DFT results

neodymium tantalate (#14) / r2SCAN, with faces that a learned potential relaxed and DFT didn't / E$_f$ (5 nm NP, from slabs relaxed by MLIP, not DFT): -3.360 eV/atom